| Formula | Space group | System | expt. | Method | Remark | Result |
|---|---|---|---|---|---|---|
| Al4NP2Sb | Pmm2 | - | - | r²SCAN-L | - | density of states within about 0.4 eV of the Fermi energy 0.087 states/eV per atom |
| TaPd5Al | P4/mmm | neutral vacancy on the aluminum sublattice, 28-atom supercell, referenced to the pure elements | - | DFT-PBEsol | - | energy of formation 2.6 eV |
| alpha-Ga2O3 | - | bromine on the oxygen site, 1 in every 24 substituted | undoped Ga2O3 (α, corundum, R-3c): band gap 5.1 eV | DFT (LDA) | - | calculated maximum gap around the Fermi energy 2.075 eV; calculated HOMO-LUMO gap 0.000 eV |
| ScHfIrPd(110) surface | F-43m | 4.6 Å thick film | - | DFT-HSE06 | - | density of states within about 0.2 eV of the Fermi energy 0.550 states/eV per atom |
| Cu2GeSe2Te(100) surface | Imm2 | 8.1 Å thick film | - | DFT-PBEsol | - | density of states within about 0.2 eV of the Fermi energy 0.177 states/eV per atom |
| B4P3As | I-42m | - | - | HLE16 | - | harmonic average of the effective mass of holes over crystal directions 0.282 m₀ |
| MgHg5SeTe5 | P1 | phosphorus on the tellurium site (site 2 of 5), 1 in every 15 substituted | - | DFT-HSE06 | - | calculated HOMO-LUMO gap 0.000 eV |
| Sr2Pd4As3Sb | P-4m2 | neutral antimony-on-palladium antisite (site 1 of 3), 30-atom supercell, referenced to the pure elements | - | PET-MAD-S 1.6 (machine-learned potential) | - | energy of formation 1.7 eV |
| RbPd2F5 | Imma | neutral vacancy on the palladium sublattice (4-fold site), 32-atom supercell, referenced to the pure elements | - | r²SCAN+SOC | doubtful: it includes the strain energy of another functional's geometry | energy of formation -0.3 eV |
| Zr2IrPtSi2 | Pmn21 | neutral platinum-on-silicon antisite (next to 3 Ir, 1 Pt and 5 Zr), 24-atom simulation cell | - | DFT-r2SCAN | - | maximum displacement of a host atom from its unrelaxed position 0.170 Å |
| MnFe3PtNi3 | Imm2 | - | - | MACE-MPA-0 (machine-learned potential) | - | bulk elastic modulus 171 GPa |
| YScRuAg | P4mm | (110) surface, 11.7 Å film | - | DFT-HSE06 | - | calculated energy gap 0.0 eV |
| CrMoRu6 | P-6m2 | - | - | DFT-r2SCAN | - | density of states within about 0.4 eV of the Fermi energy 1.006 states/eV per atom; isotropic shear modulus μ (Hill approximation) 168.3 GPa; Young's modulus E in the Hill approximation 429.2 GPa; CrRu3–MoRu3 mixing energy (P63/mmc endmembers as reference) 16.70 meV per atom; νH 0.275; speed of sound (longitudinal, polycrystalline) 6.846 km/s |
| NbVGe2Sb2 | P4mm | scandium on the niobium site, 1 in every 4 substituted | - | DFT (LDA) | doubtful: it includes the strain energy of another functional's geometry | substitution energy -0.6 eV |
| CaYNi2As2 | P-3m1 | - | - | vdW-DF3-opt1 | - | density of states within about 0.4 eV of the Fermi energy 0.600 states/eV per atom |
| VSn2 | - | (0001) film, about 7 Å thick, with Pb for the outermost Sn | - | TASK | doubtful | work function φ 3.6 eV |